DFT results

Li3FeO4 (lithium iron oxide) (space group Pmn2_1, No. 31) / r2SCAN+U / volume per atom: 10 Å3/atom